SiO2(101) (α-cristobalite, 4.9 single silanols/nm²), band of the bend of OH bonded to Si (mixed with the symmetric Si-O stretch of OH bonded to Si; the 6th highest in wavenumber of 6 such; one mode per cell) at the reacting site before the step Si-O-H* + HfCl4 → Si-O-HfCl3* + HCl (earlier: SiCl4 binds at O-H and loses Cl as HCl, then H2O replaces the grafted group's Cl with OH, releasing HCl (three times)), 1.6 nm² supercell
functional: GGA-PBEsol
remark: not checked against measurements; rough, from few k-points
infrared intensity (per cell, summed over both in-plane directions): 66 km/mol

Zr2Al2O7 in non-crystalline form, one Ar atom, guest stationary in the most stable position of one cell, its centre 2.5 Å from the nearest atom of the empty glass, nearest guest–host pair Ar–O at 2.64 Å
functional: r2SCAN+rVV10
remark: a learned potential made the glass
Bader charge of Ar: -0.04 e
largest displacement of an atom of the glass: 0.20 Å
strain energy of the glass: 0.21 eV

amorphous ternary oxide containing indium and gallium in a mole ratio of 1 to 5, O atom (bonded to 1 In and 2 Ga at 1.82 to 2.14 Å), pristine, quenched model 8
functional: r²SCAN
remark: such values missed their lab check; a learned potential made the glass
quadrupole coupling C_Q of ¹⁷O: 5.35 MHz
field-gradient asymmetry η: 0.71

Si0.5Ge0.5(100)(2×1) with two F per dimer (one on each atom), etch step F2(g) → F (on a further Ge and a further Ge) + F (on the site's own Ge), with the surface's Ge-Ge parted (the first reaction of F2 near the Ge-Si back bond of (*Ge)(*Si)GeF2; once the site has reacted with 1 F2), at a site with one Ge that starts bonded to F at 1.72, F at 1.78, Si at 2.40 and Ge at 2.43 Å, 1.22 nm² cell
functional: r2SCAN+rVV10
remark: its k-points omit Γ, so the gap may be too wide; one random arrangement of the alloy
highest occupied level of the slab (before the step, relative to vacuum): -7.05 eV
lowest unoccupied level of the slab (before the step, relative to vacuum): -5.56 eV